At the optB86b-vdW level, a bilayer of GaSe-type GaInS2 (S-Ga-In-S from the bottom) on SnS2 in AbC BaaB stacking (bottom-up stacking notation, uppercase anions, strained into a commensurate 1×1 cell) (remark: not checked against measurements) shows an energy relative to AbC AccA stacking of 2.49 meV per unit cell, a d_int (distance between the layers' facing atomic planes) of 3.021 Å, an electrostatic potential of the top vacuum region relative to the bottom one of -363.4 mV, an interlayer shear mode frequency in the rigid-layer approximation of 17.2 1/cm and a rigid-layer breathing mode frequency of 29.6 1/cm.